Calculated properties

Crystal  Theory  Remark  Result
isolated Sn adatom at the A step of stepped Ru(0001) (square microfacet)  transition-state theory on PBEsol  the same calculation in r2SCAN+rVV10 missed its lab check on barriers  rate per path of hopping on the terrace (25 °C) 6.9e+09 s⁻¹; rate per path of hopping on the terrace (100 °C) 2e+10 s⁻¹; rate per path of hopping on the terrace (250 °C) 6.9e+10 s⁻¹
single Al adatom at a B-type step on Al(111) with Cu in every other edge site  transition-state theory on PBEsol with r²SCAN+rVV10's prefactor  the same calculation in r2SCAN+rVV10 missed its lab check on barriers; the added element's arrangement is assumed; only a scale, as the barrier is under 3 kT  rate per path of hopping on the terrace (400 °C) 2.3e+11 s⁻¹
one Nb adatom at the triangular-microfaceted B step of the Pt(111) surface  transition-state theory on r²SCAN+rVV10 with PBEsol's prefactor  this method missed its lab check on barriers; the adatom is metastable, as it's lower once it enters or rearranges the surface; the slab's magnetism may be an artefact  rate per path of hopping on the terrace (25 °C) 1.2e+09 s⁻¹; rate per path of hopping on the terrace (100 °C) 6.2e+09 s⁻¹; rate per path of hopping on the terrace (250 °C) 4e+10 s⁻¹; rate per path of hopping on the terrace (400 °C) 1.1e+11 s⁻¹
one Al adatom at the triangular-microfaceted B step of the Ir(111) surface  transition-state theory on RPBE with r²SCAN+rVV10's prefactor  the same calculation in r2SCAN+rVV10 missed its lab check on barriers  rate per path of hopping on the terrace (25 °C) 3.6e+08 s⁻¹; rate per path of hopping on the terrace (100 °C) 2.4e+09 s⁻¹; rate per path of hopping on the terrace (250 °C) 2.1e+10 s⁻¹; rate per path of hopping on the terrace (400 °C) 7.1e+10 s⁻¹